1. platinum silicide [Pnma], site-exchange disorder, S_LRO = 0.90, versus 1 for the ordered crystal and 0 for random site occupancy: DFT-PBEsol (remark: the perfect host distorts too; part may come from the host's own distortion) root-mean-square displacement of the atoms from their lattice sites 0.17 Å, largest principal strain against the perfect crystal at equal volume (in any cell, uncertain by up to 2 points) 1.9 %
2. Ta2N [P-3m1], randomly placed W atoms on Ta sites, 3.0 per 100 lattice sites, or 5% of the Ta sites: DFT-PBEsol root-mean-square displacement of the atoms from their lattice sites 0.02 Å, largest principal strain against the perfect crystal at equal volume (in any cell, uncertain by up to 2 points) 0.4 %
3. NiSi2 [Fm-3m], randomly placed interstitial C atoms, 5.8 per 100 lattice sites: DFT-PBEsol (remark: many defects may have changed form on relaxing; not fully relaxed) root-mean-square displacement of the atoms from their lattice sites 0.30 Å, largest principal strain against the perfect crystal at equal volume (in any cell, uncertain by up to 2 points) 2.2 %, mean number of Si neighbors of an interstitial 3.1, mean number of Ni neighbors of an interstitial 1.1
4. niobium disilicide [P6_222], vacancies created by randomly removing Nb atoms, Nb-site fraction 37%, overall site fraction 12.2/100: DFT-PBEsol root-mean-square displacement of the atoms from their lattice sites 0.24 Å, largest principal strain against the perfect crystal at equal volume (in any cell, uncertain by up to 2 points) 2.0 %